DFT results

Ti(0001) bearing 0.8 terrace Cl per nm², etch step *TiCl3 + *Cl → TiCl4(g) (the Ti is an adatom, and takes Cl from the terrace), 1.19 nm² cell by RPBE//r2SCAN+rVV10 (remark: not checked against measurements; its electronic state is in doubt; r2SCAN+rVV10's magnetism here may be an artefact) → reaction energy (to the separated products) 3.71 eV, reaction energy (to the adsorbed product in its lowest form found) 0.52 eV, desorption energy of the gaseous product (from its lowest adsorbed form found) 3.19 eV